Relaxed structures from a DFT study of Zr at the Σ13 (510)[001] symmetric tilt grain boundary in fcc Cu

They can include metastable forms and reference structures, such as a clean host or a free molecule. Learned potentials proposed many of the starting structures, and made any amorphous part.

A periodic cell (Cu203Zr), relaxed in r2SCAN with the first 36 atoms held:
204
Lattice="10.727 0 0 0 9.1162 0 0 0 24.288" pbc="T T T"
Cu 2.682 0.606 0
Cu 6.257 0.606 0
Cu 9.833 0.606 0
Cu 0.894 4.289 0
Cu 4.47 4.289 0
Cu 8.045 4.289 0
Cu 2.682 6.128 0
Cu 6.257 6.128 0
Cu 9.833 6.128 0
Cu 0.894 7.963 0
Cu 4.47 7.963 0
Cu 8.045 7.963 0
Cu 2.682 2.718 1.156
Cu 6.257 2.718 1.156
Cu 9.833 2.718 1.156
Cu 0.894 0.916 1.518
Cu 4.47 0.916 1.518
Cu 8.045 0.916 1.518
Cu 2.682 8.123 1.769
Cu 6.257 8.123 1.769
Cu 9.833 8.123 1.769
Cu 0.894 6.397 1.901
Cu 4.47 6.397 1.901
Cu 8.045 6.397 1.901
Cu 0.894 6.397 22.387
Cu 4.47 6.397 22.387
Cu 8.045 6.397 22.387
Cu 2.682 8.123 22.519
Cu 6.257 8.123 22.519
Cu 9.833 8.123 22.519
Cu 0.894 0.916 22.77
Cu 4.47 0.916 22.77
Cu 8.045 0.916 22.77
Cu 2.682 2.718 23.132
Cu 6.257 2.718 23.132
Cu 9.833 2.718 23.132
Cu 2.681 4.807 2.233
Cu 6.259 4.808 2.229
Cu 9.837 4.809 2.233
Cu 0.898 3.072 2.736
Cu 4.469 3.073 2.732
Cu 8.048 3.075 2.732
Cu 2.683 1.201 3.142
Cu 6.258 1.202 3.137
Cu 9.839 1.204 3.143
Cu 0.898 8.5 3.477
Cu 4.47 8.501 3.469
Cu 8.05 8.5 3.472
Cu 2.68 6.77 3.793
Cu 6.26 6.771 3.788
Cu 9.841 6.771 3.795
Cu 0.901 5.101 4.096
Cu 4.471 5.098 4.089
Cu 8.053 5.102 4.091
Cu 2.688 3.362 4.431
Cu 6.26 3.361 4.419
Cu 9.841 3.368 4.424
Cu 0.905 1.56 4.808
Cu 4.474 1.563 4.801
Cu 8.048 1.564 4.793
Cu 2.692 8.887 5.192
Cu 6.259 8.892 5.177
Cu 9.84 8.89 5.19
Cu 0.903 7.128 5.573
Cu 4.466 7.131 5.552
Cu 8.057 7.135 5.558
Cu 2.695 5.395 5.901
Cu 6.261 5.389 5.876
Cu 9.845 5.395 5.903
Cu 0.91 3.665 6.185
Cu 4.482 3.66 6.19
Cu 8.05 3.657 6.177
Cu 2.701 1.911 6.524
Cu 6.263 1.921 6.513
Cu 9.838 1.926 6.499
Cu 0.91 0.139 6.899
Cu 4.484 0.159 6.903
Cu 8.041 0.171 6.887
Cu 6.248 7.487 7.239
Cu 2.702 7.491 7.298
Cu 9.841 7.504 7.293
Cu 8.039 5.685 7.626
Cu 0.912 5.699 7.669
Cu 4.502 5.705 7.654
Cu 9.842 3.941 7.984
Cu 2.719 3.951 7.979
Cu 6.268 3.961 7.986
Cu 0.917 2.237 8.248
Cu 4.498 2.265 8.297
Cu 8.042 2.293 8.291
Cu 2.701 0.537 8.634
Cu 6.276 0.554 8.632
Cu 9.831 0.594 8.576
Cu 7.974 7.839 8.898
Cu 0.913 7.843 8.994
Cu 4.53 7.864 8.966
Cu 9.792 5.984 9.311
Cu 2.735 6.005 9.351
Cu 6.308 6.008 9.366
Cu 0.941 4.142 9.728
Cu 4.53 4.26 9.811
Cu 8.044 4.273 9.842
Cu 2.732 2.597 10.162
Cu 6.281 2.668 10.202
Cu 9.83 2.689 10.2
Cu 8.059 0.973 10.347
Cu 0.875 0.945 10.366
Cu 4.508 0.935 10.359
Cu 9.736 8.192 10.42
Cu 2.709 8.155 10.6
Cu 6.316 8.168 10.661
Cu 0.847 6.135 10.86
Cu 8.097 6.345 11.022
Cu 4.56 6.373 10.958
Cu 2.836 4.659 11.586
Cu 2.651 1.101 12.145
Cu 6.293 1.141 12.133
Cu 4.522 2.944 12.12
Cu 0.934 3.02 12.135
Cu 8.034 3.062 12.116
Cu 4.473 8.485 12.133
Cu 9.822 1.221 12.151
Cu 8.153 8.52 12.152
Cu 6.239 4.891 12.316
Zr 0.689 8.167 12.313
Cu 9.889 4.87 12.372
Cu 1.548 5.893 13.12
Cu 4.297 6.362 13.275
Cu 8.075 6.462 13.356
Cu 6.266 8.2 13.624
Cu 2.789 8.249 13.77
Cu 4.503 1.004 13.905
Cu 7.999 1.065 13.928
Cu 0.885 1.063 13.975
Cu 2.708 2.708 14.046
Cu 6.246 2.769 14.033
Cu 9.616 8.367 13.994
Cu 9.817 2.744 14.065
Cu 4.442 4.312 14.425
Cu 8.056 4.343 14.382
Cu 0.905 4.226 14.57
Cu 6.2 6.028 14.845
Cu 10.002 6.054 14.752
Cu 2.73 6.099 15.101
Cu 0.922 7.905 15.268
Cu 4.548 7.899 15.358
Cu 7.88 7.887 15.422
Cu 6.249 0.627 15.646
Cu 2.706 0.63 15.675
Cu 9.822 0.716 15.76
Cu 4.484 2.337 15.971
Cu 8.02 2.371 15.979
Cu 0.914 2.33 16.066
Cu 2.708 3.991 16.308
Cu 6.255 4.019 16.269
Cu 9.822 4.022 16.277
Cu 8.056 5.733 16.558
Cu 4.51 5.736 16.673
Cu 0.879 5.756 16.651
Cu 9.829 7.544 16.919
Cu 2.695 7.58 17.036
Cu 6.23 7.513 17.072
Cu 0.901 0.2 17.389
Cu 4.487 0.22 17.394
Cu 8.024 0.23 17.397
Cu 2.699 1.96 17.785
Cu 6.256 1.977 17.767
Cu 9.823 2.001 17.807
Cu 0.895 3.718 18.116
Cu 4.48 3.695 18.105
Cu 8.04 3.714 18.092
Cu 2.684 5.438 18.384
Cu 6.279 5.417 18.4
Cu 9.819 5.438 18.372
Cu 0.879 7.176 18.713
Cu 4.464 7.169 18.75
Cu 8.063 7.166 18.697
Cu 2.685 8.93 19.114
Cu 6.26 8.929 19.112
Cu 9.827 8.922 19.073
Cu 0.894 1.598 19.486
Cu 4.476 1.597 19.5
Cu 8.039 1.605 19.495
Cu 2.684 3.396 19.862
Cu 6.261 3.39 19.872
Cu 9.83 3.406 19.872
Cu 0.889 5.131 20.192
Cu 4.471 5.124 20.194
Cu 8.049 5.128 20.197
Cu 2.674 6.789 20.493
Cu 6.266 6.791 20.491
Cu 9.832 6.792 20.488
Cu 0.888 8.522 20.81
Cu 4.47 8.519 20.822
Cu 8.051 8.518 20.807
Cu 2.68 1.224 21.15
Cu 9.832 1.219 21.14
Cu 6.26 1.218 21.154
Cu 0.893 3.089 21.555
Cu 4.468 3.091 21.56
Cu 8.046 3.093 21.564
Cu 2.679 4.815 22.055
Cu 6.256 4.816 22.06
Cu 9.834 4.817 22.063

A slab (Cu203Zr), relaxed in r2SCAN with the first 36 atoms held:
204
Lattice="10.727 0 0 0 9.1162 0 0 0 36.42" pbc="T T F"
Cu 0.897 6.409 17.013
Cu 4.473 6.409 17.013
Cu 8.048 6.409 17.013
Cu 2.685 8.138 17.146
Cu 6.261 8.138 17.146
Cu 9.836 8.138 17.146
Cu 0.897 0.931 17.391
Cu 4.473 0.931 17.391
Cu 8.048 0.931 17.391
Cu 2.685 2.721 17.74
Cu 6.261 2.721 17.74
Cu 9.836 2.721 17.74
Cu 2.685 0.624 18.911
Cu 6.261 0.624 18.911
Cu 9.836 0.624 18.911
Cu 0.897 4.307 18.859
Cu 4.473 4.307 18.859
Cu 8.048 4.307 18.859
Cu 2.685 6.146 18.915
Cu 6.261 6.146 18.915
Cu 9.836 6.146 18.915
Cu 0.897 7.982 18.912
Cu 4.473 7.982 18.912
Cu 8.048 7.982 18.912
Cu 2.685 2.747 20.052
Cu 6.261 2.747 20.052
Cu 9.836 2.747 20.052
Cu 0.897 0.942 20.418
Cu 4.473 0.942 20.418
Cu 8.048 0.942 20.418
Cu 2.685 8.139 20.676
Cu 6.261 8.139 20.676
Cu 9.836 8.139 20.676
Cu 0.897 6.412 20.809
Cu 4.473 6.412 20.809
Cu 8.048 6.412 20.809
Cu 0.905 8.993 6.384
Cu 4.45 8.667 6.471
Cu 8.085 8.669 6.47
Cu 6.268 1.18 6.777
Cu 2.774 1.374 6.783
Cu 9.762 1.372 6.784
Cu 0.904 3.043 7.079
Cu 4.621 2.977 7.093
Cu 7.915 2.976 7.093
Zr 0.905 6.44 7.312
Cu 2.819 4.579 7.403
Cu 9.718 4.579 7.4
Cu 6.268 4.812 7.432
Cu 4.404 6.487 7.688
Cu 8.131 6.489 7.687
Cu 6.267 8.167 8.031
Cu 2.681 8.315 8.046
Cu 9.852 8.315 8.045
Cu 4.517 0.911 8.496
Cu 8.019 0.91 8.497
Cu 0.904 0.97 8.499
Cu 2.724 2.645 8.858
Cu 9.81 2.645 8.856
Cu 6.267 2.675 8.854
Cu 0.904 4.391 9.136
Cu 4.508 4.424 9.164
Cu 8.028 4.426 9.162
Cu 2.674 6.15 9.432
Cu 9.864 6.152 9.431
Cu 6.266 6.177 9.476
Cu 0.905 7.896 9.789
Cu 4.467 7.899 9.828
Cu 8.066 7.897 9.827
Cu 2.692 0.542 10.225
Cu 6.267 0.519 10.221
Cu 9.843 0.54 10.224
Cu 0.903 2.309 10.6
Cu 4.492 2.303 10.594
Cu 8.041 2.303 10.593
Cu 2.698 4.059 10.909
Cu 6.267 4.062 10.94
Cu 9.833 4.059 10.91
Cu 0.902 5.791 11.221
Cu 4.479 5.799 11.248
Cu 8.056 5.8 11.246
Cu 2.682 7.533 11.572
Cu 6.266 7.536 11.584
Cu 9.85 7.534 11.572
Cu 0.901 0.18 11.959
Cu 4.476 0.18 11.957
Cu 8.055 0.181 11.957
Cu 6.264 1.947 12.342
Cu 2.691 1.954 12.333
Cu 9.84 1.955 12.335
Cu 0.902 3.713 12.684
Cu 4.474 3.712 12.693
Cu 8.054 3.71 12.692
Cu 2.684 5.449 13.004
Cu 9.845 5.447 13.003
Cu 6.265 5.45 13.02
Cu 0.9 7.178 13.33
Cu 4.473 7.182 13.332
Cu 8.057 7.182 13.333
Cu 2.684 8.925 13.684
Cu 6.264 8.923 13.688
Cu 9.842 8.925 13.684
Cu 0.9 1.597 14.068
Cu 4.473 1.593 14.065
Cu 8.053 1.593 14.066
Cu 6.263 3.389 14.45
Cu 9.84 3.387 14.45
Cu 2.686 3.388 14.45
Cu 0.899 5.129 14.804
Cu 4.47 5.131 14.804
Cu 8.055 5.131 14.804
Cu 2.686 6.806 15.11
Cu 6.262 6.806 15.111
Cu 9.839 6.805 15.11
Cu 0.899 8.531 15.426
Cu 4.473 8.532 15.426
Cu 8.051 8.533 15.425
Cu 2.685 1.22 15.745
Cu 6.261 1.221 15.745
Cu 9.838 1.22 15.745
Cu 0.898 3.088 16.155
Cu 4.474 3.086 16.151
Cu 8.049 3.087 16.152
Cu 2.684 4.82 16.668
Cu 6.26 4.82 16.666
Cu 9.836 4.82 16.668
Cu 2.685 4.826 21.163
Cu 6.26 4.825 21.164
Cu 9.835 4.826 21.163
Cu 0.898 3.094 21.657
Cu 4.474 3.094 21.657
Cu 8.049 3.094 21.657
Cu 2.685 1.237 22.054
Cu 6.261 1.238 22.054
Cu 9.836 1.238 22.054
Cu 0.898 8.541 22.382
Cu 4.474 8.541 22.382
Cu 8.049 8.541 22.383
Cu 2.685 6.807 22.714
Cu 6.261 6.807 22.713
Cu 9.836 6.807 22.715
Cu 0.897 5.131 23.021
Cu 4.473 5.13 23.021
Cu 8.049 5.13 23.021
Cu 2.686 3.392 23.365
Cu 6.261 3.392 23.365
Cu 9.837 3.392 23.365
Cu 0.898 1.601 23.74
Cu 4.474 1.601 23.741
Cu 8.05 1.601 23.741
Cu 2.687 8.938 24.112
Cu 6.263 8.938 24.112
Cu 9.838 8.938 24.113
Cu 0.9 7.187 24.481
Cu 4.476 7.186 24.48
Cu 8.051 7.186 24.48
Cu 2.688 5.441 24.822
Cu 6.263 5.441 24.822
Cu 9.839 5.441 24.822
Cu 0.9 3.707 25.138
Cu 4.476 3.707 25.139
Cu 8.051 3.707 25.139
Cu 2.689 1.966 25.476
Cu 6.264 1.966 25.476
Cu 9.84 1.966 25.476
Cu 0.9 0.204 25.845
Cu 4.476 0.204 25.846
Cu 8.052 0.204 25.846
Cu 2.69 7.545 26.219
Cu 6.265 7.545 26.22
Cu 9.84 7.545 26.219
Cu 0.901 5.792 26.582
Cu 4.476 5.792 26.582
Cu 8.052 5.792 26.582
Cu 2.688 4.057 26.928
Cu 6.264 4.057 26.928
Cu 9.84 4.057 26.928
Cu 0.901 2.326 27.253
Cu 4.476 2.326 27.253
Cu 8.052 2.325 27.253
Cu 2.688 0.57 27.579
Cu 6.264 0.57 27.579
Cu 9.839 0.57 27.579
Cu 0.9 7.915 27.934
Cu 4.476 7.915 27.935
Cu 8.051 7.915 27.934
Cu 2.687 6.1 28.362
Cu 6.263 6.1 28.363
Cu 9.838 6.1 28.362
Cu 0.9 4.377 28.699
Cu 4.475 4.377 28.7
Cu 8.051 4.377 28.699
Cu 2.688 2.634 28.969
Cu 6.264 2.634 28.969
Cu 9.839 2.634 28.968
Cu 0.9 0.898 29.286
Cu 4.476 0.898 29.286
Cu 8.052 0.898 29.286
Cu 2.688 8.278 29.613
Cu 6.263 8.278 29.613
Cu 9.839 8.278 29.613
Cu 0.9 6.571 29.936
Cu 4.475 6.572 29.937
Cu 8.052 6.572 29.937

A slab (Cu203Zr), relaxed in r2SCAN with the first 36 atoms held:
204
Lattice="10.727 0 0 0 9.1162 0 0 0 36.42" pbc="T T F"
Cu 0.897 6.409 17.013
Cu 4.473 6.409 17.013
Cu 8.048 6.409 17.013
Cu 2.685 8.138 17.146
Cu 6.261 8.138 17.146
Cu 9.836 8.138 17.146
Cu 0.897 0.931 17.391
Cu 4.473 0.931 17.391
Cu 8.048 0.931 17.391
Cu 2.685 2.721 17.74
Cu 6.261 2.721 17.74
Cu 9.836 2.721 17.74
Cu 2.685 0.624 18.911
Cu 6.261 0.624 18.911
Cu 9.836 0.624 18.911
Cu 0.897 4.307 18.859
Cu 4.473 4.307 18.859
Cu 8.048 4.307 18.859
Cu 2.685 6.146 18.915
Cu 6.261 6.146 18.915
Cu 9.836 6.146 18.915
Cu 0.897 7.982 18.912
Cu 4.473 7.982 18.912
Cu 8.048 7.982 18.912
Cu 2.685 2.747 20.052
Cu 6.261 2.747 20.052
Cu 9.836 2.747 20.052
Cu 0.897 0.942 20.418
Cu 4.473 0.942 20.418
Cu 8.048 0.942 20.418
Cu 2.685 8.139 20.676
Cu 6.261 8.139 20.676
Cu 9.836 8.139 20.676
Cu 0.897 6.412 20.809
Cu 4.473 6.412 20.809
Cu 8.048 6.412 20.809
Cu 8.054 8.619 6.464
Cu 0.866 8.671 6.475
Cu 4.514 8.67 6.475
Cu 6.323 1.23 6.774
Cu 9.784 1.23 6.774
Cu 2.693 1.277 6.77
Zr 2.688 4.829 7.022
Cu 0.824 2.891 7.09
Cu 4.561 2.895 7.092
Cu 8.054 3.015 7.1
Cu 6.23 4.728 7.404
Cu 9.88 4.728 7.403
Cu 8.055 6.461 7.717
Cu 0.803 6.554 7.748
Cu 4.575 6.552 7.749
Cu 2.691 8.173 8.013
Cu 6.311 8.239 8.092
Cu 9.797 8.239 8.092
Cu 0.899 0.873 8.489
Cu 4.483 0.875 8.489
Cu 8.054 0.914 8.488
Cu 2.692 2.672 8.789
Cu 6.282 2.658 8.83
Cu 9.828 2.658 8.828
Cu 0.919 4.414 9.111
Cu 4.466 4.412 9.111
Cu 8.054 4.413 9.131
Cu 2.692 6.145 9.453
Cu 6.284 6.145 9.495
Cu 9.824 6.144 9.494
Cu 0.904 7.9 9.862
Cu 4.479 7.902 9.862
Cu 8.054 7.893 9.864
Cu 2.691 0.531 10.203
Cu 6.27 0.539 10.224
Cu 9.838 0.538 10.223
Cu 0.902 2.302 10.561
Cu 4.477 2.302 10.56
Cu 8.054 2.304 10.589
Cu 2.69 4.046 10.89
Cu 6.268 4.043 10.917
Cu 9.842 4.044 10.917
Cu 0.903 5.783 11.234
Cu 4.478 5.782 11.234
Cu 8.054 5.775 11.256
Cu 2.689 7.535 11.593
Cu 6.265 7.537 11.594
Cu 9.841 7.537 11.594
Cu 0.906 0.192 11.96
Cu 4.473 0.19 11.96
Cu 8.052 0.19 11.969
Cu 2.69 1.95 12.322
Cu 6.258 1.95 12.337
Cu 9.846 1.949 12.336
Cu 0.907 3.701 12.675
Cu 4.47 3.702 12.677
Cu 8.053 3.698 12.695
Cu 2.688 5.439 12.998
Cu 6.26 5.441 13.007
Cu 9.845 5.44 13.008
Cu 0.902 7.179 13.331
Cu 4.474 7.178 13.331
Cu 8.052 7.179 13.338
Cu 2.688 8.929 13.695
Cu 6.26 8.925 13.692
Cu 9.842 8.926 13.692
Cu 0.903 1.594 14.068
Cu 4.472 1.594 14.069
Cu 8.051 1.594 14.07
Cu 2.687 3.384 14.447
Cu 6.257 3.385 14.448
Cu 9.844 3.385 14.449
Cu 0.902 5.127 14.798
Cu 4.472 5.127 14.799
Cu 8.05 5.127 14.798
Cu 2.687 6.801 15.109
Cu 6.26 6.802 15.111
Cu 9.84 6.802 15.11
Cu 0.899 8.53 15.426
Cu 4.473 8.53 15.427
Cu 8.05 8.531 15.428
Cu 6.261 1.221 15.747
Cu 9.838 1.221 15.748
Cu 2.686 1.222 15.75
Cu 0.899 3.087 16.154
Cu 4.472 3.087 16.153
Cu 8.049 3.088 16.152
Cu 2.685 4.82 16.669
Cu 6.26 4.819 16.667
Cu 9.836 4.819 16.666
Cu 2.684 4.826 21.162
Cu 6.26 4.825 21.164
Cu 9.836 4.825 21.164
Cu 0.897 3.094 21.657
Cu 4.473 3.094 21.657
Cu 8.049 3.093 21.658
Cu 2.685 1.238 22.053
Cu 6.261 1.238 22.054
Cu 9.836 1.238 22.054
Cu 0.898 8.541 22.382
Cu 4.473 8.541 22.382
Cu 8.049 8.541 22.383
Cu 2.685 6.806 22.714
Cu 6.26 6.807 22.714
Cu 9.836 6.807 22.714
Cu 0.897 5.13 23.021
Cu 4.473 5.13 23.021
Cu 8.049 5.13 23.021
Cu 2.686 3.392 23.364
Cu 6.261 3.392 23.365
Cu 9.837 3.392 23.365
Cu 0.898 1.601 23.741
Cu 4.474 1.601 23.741
Cu 8.05 1.601 23.741
Cu 2.687 8.938 24.112
Cu 6.262 8.938 24.112
Cu 9.839 8.938 24.112
Cu 0.9 7.186 24.479
Cu 4.475 7.186 24.48
Cu 8.051 7.186 24.48
Cu 2.688 5.441 24.822
Cu 6.263 5.441 24.822
Cu 9.839 5.441 24.822
Cu 0.9 3.707 25.139
Cu 4.476 3.707 25.139
Cu 8.052 3.707 25.139
Cu 2.689 1.966 25.476
Cu 6.264 1.966 25.476
Cu 9.84 1.966 25.476
Cu 0.9 0.204 25.845
Cu 4.476 0.204 25.845
Cu 8.052 0.204 25.845
Cu 2.689 7.545 26.219
Cu 6.264 7.545 26.219
Cu 9.84 7.545 26.218
Cu 0.901 5.792 26.582
Cu 4.476 5.792 26.582
Cu 8.052 5.792 26.582
Cu 2.688 4.057 26.928
Cu 6.264 4.057 26.927
Cu 9.84 4.057 26.927
Cu 0.901 2.325 27.253
Cu 4.476 2.325 27.253
Cu 8.052 2.325 27.252
Cu 2.688 0.57 27.579
Cu 6.263 0.57 27.579
Cu 9.839 0.57 27.579
Cu 0.9 7.915 27.934
Cu 4.476 7.915 27.934
Cu 8.052 7.915 27.934
Cu 2.687 6.1 28.362
Cu 6.262 6.1 28.362
Cu 9.838 6.1 28.362
Cu 0.899 4.377 28.699
Cu 4.475 4.377 28.699
Cu 8.051 4.377 28.699
Cu 2.688 2.634 28.968
Cu 6.264 2.634 28.968
Cu 9.839 2.634 28.968
Cu 0.9 0.897 29.286
Cu 4.476 0.898 29.286
Cu 8.051 0.898 29.286
Cu 2.688 8.278 29.613
Cu 6.263 8.278 29.612
Cu 9.839 8.278 29.612
Cu 0.9 6.572 29.936
Cu 4.475 6.572 29.936
Cu 8.051 6.571 29.936

A slab (Cu203Zr), relaxed in r2SCAN with the first 36 atoms held:
204
Lattice="10.727 0 0 0 9.1162 0 0 0 36.42" pbc="T T F"
Cu 0.897 6.409 17.013
Cu 4.473 6.409 17.013
Cu 8.048 6.409 17.013
Cu 2.685 8.138 17.146
Cu 6.261 8.138 17.146
Cu 9.836 8.138 17.146
Cu 0.897 0.931 17.391
Cu 4.473 0.931 17.391
Cu 8.048 0.931 17.391
Cu 2.685 2.721 17.74
Cu 6.261 2.721 17.74
Cu 9.836 2.721 17.74
Cu 2.685 0.624 18.911
Cu 6.261 0.624 18.911
Cu 9.836 0.624 18.911
Cu 0.897 4.307 18.859
Cu 4.473 4.307 18.859
Cu 8.048 4.307 18.859
Cu 2.685 6.146 18.915
Cu 6.261 6.146 18.915
Cu 9.836 6.146 18.915
Cu 0.897 7.982 18.912
Cu 4.473 7.982 18.912
Cu 8.048 7.982 18.912
Cu 2.685 2.747 20.052
Cu 6.261 2.747 20.052
Cu 9.836 2.747 20.052
Cu 0.897 0.942 20.418
Cu 4.473 0.942 20.418
Cu 8.048 0.942 20.418
Cu 2.685 8.139 20.676
Cu 6.261 8.139 20.676
Cu 9.836 8.139 20.676
Cu 0.897 6.412 20.809
Cu 4.473 6.412 20.809
Cu 8.048 6.412 20.809
Cu 4.569 8.63 6.469
Cu 7.962 8.625 6.469
Cu 0.904 8.736 6.451
Zr 0.898 3.046 6.714
Cu 2.796 1.16 6.784
Cu 9.735 1.156 6.785
Cu 6.269 1.294 6.783
Cu 4.437 3 7.088
Cu 8.099 3.004 7.089
Cu 6.266 4.707 7.423
Cu 2.776 4.821 7.45
Cu 9.756 4.827 7.451
Cu 0.906 6.449 7.651
Cu 4.546 6.499 7.731
Cu 7.985 6.498 7.732
Cu 2.705 8.161 8.031
Cu 9.828 8.156 8.03
Cu 6.266 8.246 8.124
Cu 0.903 0.901 8.464
Cu 4.5 0.898 8.497
Cu 8.034 0.898 8.496
Cu 2.674 2.661 8.794
Cu 6.267 2.663 8.818
Cu 9.86 2.663 8.796
Cu 0.904 4.414 9.107
Cu 4.493 4.406 9.157
Cu 8.04 4.406 9.158
Cu 6.266 6.14 9.498
Cu 2.693 6.161 9.496
Cu 9.841 6.159 9.496
Cu 0.904 7.885 9.815
Cu 4.477 7.896 9.854
Cu 8.057 7.894 9.853
Cu 2.69 0.53 10.191
Cu 6.267 0.545 10.243
Cu 9.842 0.53 10.192
Cu 0.902 2.303 10.55
Cu 4.476 2.3 10.58
Cu 8.057 2.301 10.579
Cu 2.687 4.046 10.902
Cu 6.266 4.037 10.93
Cu 9.846 4.048 10.903
Cu 0.902 5.785 11.247
Cu 4.476 5.786 11.25
Cu 8.055 5.786 11.249
Cu 2.682 7.541 11.588
Cu 6.265 7.539 11.594
Cu 9.851 7.542 11.589
Cu 0.902 0.187 11.941
Cu 4.466 0.188 11.961
Cu 8.063 0.187 11.96
Cu 2.68 1.948 12.322
Cu 6.266 1.945 12.346
Cu 9.849 1.947 12.321
Cu 0.9 3.699 12.676
Cu 4.47 3.7 12.684
Cu 8.058 3.7 12.685
Cu 2.685 5.442 13.005
Cu 6.264 5.444 13.009
Cu 9.843 5.442 13.005
Cu 0.901 7.183 13.341
Cu 4.472 7.18 13.335
Cu 8.056 7.182 13.336
Cu 2.683 8.926 13.692
Cu 6.263 8.925 13.689
Cu 9.845 8.926 13.691
Cu 0.899 1.59 14.066
Cu 4.468 1.592 14.066
Cu 8.058 1.591 14.067
Cu 2.684 3.383 14.446
Cu 6.262 3.385 14.444
Cu 9.842 3.383 14.445
Cu 0.899 5.125 14.799
Cu 4.473 5.127 14.799
Cu 8.052 5.127 14.798
Cu 2.685 6.802 15.112
Cu 6.263 6.803 15.112
Cu 9.838 6.802 15.112
Cu 0.898 8.531 15.432
Cu 4.475 8.531 15.427
Cu 8.05 8.532 15.427
Cu 2.685 1.22 15.748
Cu 6.261 1.222 15.745
Cu 9.838 1.221 15.748
Cu 0.898 3.086 16.153
Cu 4.473 3.086 16.151
Cu 8.049 3.086 16.15
Cu 2.685 4.819 16.668
Cu 6.26 4.818 16.665
Cu 9.836 4.819 16.667
Cu 2.685 4.826 21.163
Cu 6.26 4.825 21.164
Cu 9.836 4.826 21.163
Cu 0.898 3.094 21.657
Cu 4.474 3.093 21.657
Cu 8.049 3.093 21.658
Cu 2.685 1.238 22.054
Cu 6.261 1.238 22.054
Cu 9.836 1.238 22.054
Cu 0.898 8.541 22.381
Cu 4.473 8.541 22.383
Cu 8.049 8.541 22.383
Cu 2.685 6.807 22.714
Cu 6.261 6.807 22.714
Cu 9.836 6.807 22.714
Cu 0.897 5.13 23.021
Cu 4.473 5.13 23.021
Cu 8.048 5.13 23.021
Cu 2.686 3.392 23.364
Cu 6.262 3.392 23.365
Cu 9.837 3.392 23.364
Cu 0.898 1.601 23.741
Cu 4.474 1.602 23.74
Cu 8.05 1.601 23.741
Cu 2.687 8.938 24.112
Cu 6.263 8.938 24.112
Cu 9.839 8.938 24.112
Cu 0.899 7.186 24.48
Cu 4.475 7.186 24.48
Cu 8.051 7.186 24.48
Cu 2.688 5.441 24.822
Cu 6.263 5.441 24.822
Cu 9.839 5.441 24.822
Cu 0.9 3.707 25.139
Cu 4.476 3.707 25.139
Cu 8.052 3.707 25.139
Cu 2.688 1.966 25.476
Cu 6.264 1.966 25.476
Cu 9.84 1.966 25.476
Cu 0.9 0.204 25.846
Cu 4.476 0.204 25.845
Cu 8.052 0.204 25.845
Cu 2.689 7.545 26.219
Cu 6.265 7.545 26.218
Cu 9.841 7.545 26.219
Cu 0.901 5.792 26.582
Cu 4.476 5.792 26.582
Cu 8.052 5.792 26.582
Cu 2.688 4.057 26.927
Cu 6.264 4.057 26.927
Cu 9.84 4.057 26.928
Cu 0.901 2.326 27.253
Cu 4.476 2.326 27.252
Cu 8.052 2.325 27.252
Cu 2.688 0.57 27.579
Cu 6.264 0.57 27.578
Cu 9.839 0.57 27.579
Cu 0.9 7.915 27.934
Cu 4.476 7.915 27.933
Cu 8.052 7.915 27.934
Cu 2.687 6.1 28.362
Cu 6.263 6.1 28.362
Cu 9.839 6.1 28.362
Cu 0.899 4.377 28.699
Cu 4.475 4.377 28.699
Cu 8.051 4.377 28.699
Cu 2.688 2.634 28.968
Cu 6.264 2.634 28.968
Cu 9.839 2.634 28.968
Cu 0.9 0.898 29.286
Cu 4.476 0.898 29.285
Cu 8.051 0.898 29.286
Cu 2.688 8.278 29.612
Cu 6.263 8.278 29.612
Cu 9.839 8.278 29.613
Cu 0.9 6.572 29.937
Cu 4.475 6.571 29.936
Cu 8.051 6.572 29.936
